MgIn₂Se₄ (magnesium indium selenide) (I422, No. 97), P = 4 GPa; r²SCAN; onset of strong absorption (10 per μm) 2.523 eV; reflectance at 589 nm 28.91 %; extinction coefficient at 589 nm 0.173; refractive index at 193 nm 1.994; extinction coefficient at 193 nm 2.163
Hg2SO4 (P2/c); LDA (remark: doubtful: it includes the strain energy of another functional's geometry); energy of formation -1.21 eV per atom [measured: formation enthalpy -743.1 kJ/mol (monoclinic, 298 K)]
H2Pb2O3 (P-3m1); rev-vdW-DF2+SOC; calculated smallest direct gap 0.972 eV
LaAlB₂O₆ (R-3, No. 148); MACE-MPA-0 (machine-learned potential); elastic constant C44 43.22 GPa; Poisson's ratio (Hill average) 0.329; longitudinal speed of sound in a polycrystal 7.208 km/s; transverse speed of sound in a polycrystal 3.635 km/s; elastic Debye temperature 550.5 K
Zr₆FeCd₅ (Immm, No. 71); PET-OMat-S (machine-learned potential); volume 21.0 Å³ per atom
Si₂CGe (Cm, No. 8), ε_biax = -0.75% in the (001) plane; r²SCAN; longest distance from Si to its first shell of neighbours 2.320 Å; strain normal to the (001) plane 0.414 %
RbGaHf2O6 (P4/mmm); HSE06@PBE; calculated smallest direct gap 3.485 eV
CaMoN2 (Pmmn); GGA-PBEsol; lowest optical phonon at the zone centre (negative if imaginary) 107.6 cm⁻¹
Ni₂TaAl (P4/mmm, No. 123); r²SCAN; volume 12.9 Å³ per atom
MgY2HfO6 (R3); HSE; calculated band gap 6.47 eV
TaMn₄Al₃ (P4/mmm, No. 123); HSE; density of states within about 0.2 eV of the Fermi level 0.325 states/eV per atom; spin polarisation near the Fermi level -20.85 %; largest spin moment on one atom 4.050 μB
Al4As3Sb (R3m), -2% uniaxial strain along [0001]; GGA-PBEsol; volume 24.2 Å³ per atom
C14H14N4O4 (P-1), +3% biaxial strain in the (100) plane; r2SCAN+D3(BJ) (remark: doubtful); mean electron mass 4.87 electron masses
Ba5Sb2OSe (P4/mmm); GGA-PBEsol; bulk modulus 38 GPa
ZrScRu₇ (Cm, No. 8); r²SCAN; density of states within about 0.2 eV of the Fermi level 0.981 states/eV per atom
Ni₂CrSe₄ (P-42m, No. 111); rev-vdW-DF2; volume 21.1 Å³ per atom